Calculated properties

HSE06//r2SCAN+rVV10 gives the removal of one surface atom as CBr4(g) on initially bare 4H-SiC(11-20) after adsorption of 7.5 HBr per nm² (1.07 nm² surface cell) (remark: not checked against measurements; an upper bound) a removal energy (at the easiest site found, with any ligands taken from the surface) of 10.05 eV. rev-vdW-DF2//r2SCAN+rVV10 predicts that the removal of one surface atom as H2O(g) on initially clean TiO2-terminated tetragonal SrTiO3(001) slab with 7.4 HCl per square nanometre adsorbed (1.21 nm² surface cell) (remark: not checked against measurements; a rebuilt layer, which a real surface needn't reach; an upper bound) has a removal energy (at the easiest site found, with any ligands taken from the surface) of 1.78 eV. rev-vdW-DF2//r2SCAN+rVV10 gives the removal of one surface atom as InI(g) on initially bare InP(110), after adsorbing 12.2 I per nm² (1.47 nm² cell) (remark: not checked against measurements; a lower structure may exist; a rebuilt layer, which a real surface needn't reach; an upper bound) a removal energy (at the easiest site found, with any ligands taken from the surface) of 1.07 eV. r2SCAN+rVV10 predicts that the removal of one surface atom as GeBr(g) on Ge(100) 2×1 with both atoms of every dimer bearing one H, and Br in place of 3.1 H per nm² (1.28 nm² surface cell) (remark: not checked against measurements; an upper bound) has a removal energy (at the easiest site found, with any ligands taken from the surface) of 5.14 eV.